| compound | symmetry | system | method | result |
|---|---|---|---|---|
| tetragonal Be$_2$TeSe | I$\bar{4}$2d | - | r2SCAN+rVV10 | adhesion energy per unit area on Ag(001) calculated with r2SCAN+rVV10 0.64 J/m2; excess energy per unit area of the interface with silver (001) at the r²SCAN+rVV10 level 1.26 J/m2; ratio of work of adhesion to work of cohesion for the interface with Ag(001) (DFT, r2SCAN+rVV10) 0.25 |
| La2Y2O5(O2) | C2/m | partner: Ag(001) | r2SCAN+rVV10 | adhesion energy per unit area on Ag(001) calculated with r2SCAN+rVV10 0.77 J/m2; ratio of work of adhesion to work of cohesion for the interface with Ag(001) (DFT, r2SCAN+rVV10) 0.30; excess energy per unit area of the interface with silver (001) at the r²SCAN+rVV10 level 1.52 J/m2 |
| Zn2GaTaN4 | Pmn21 | partner: Ag(001) | r2SCAN+rVV10 | adhesion energy per unit area on Ag(001) calculated with r2SCAN+rVV10 1.24 J/m2; ratio of work of adhesion to work of cohesion for the interface with Ag(001) (DFT, r2SCAN+rVV10) 0.48; excess energy per unit area of the interface with silver (001) at the r²SCAN+rVV10 level 1.30 J/m2 |
| B4C | C2 | partner: Ag(001) | r2SCAN+rVV10 | adhesion energy per unit area on Ag(001) calculated with r2SCAN+rVV10 2.18 J/m2; ratio of work of adhesion to work of cohesion for the interface with Ag(001) (DFT, r2SCAN+rVV10) 0.86; excess energy per unit area of the interface with silver (001) at the r²SCAN+rVV10 level 2.73 J/m2 |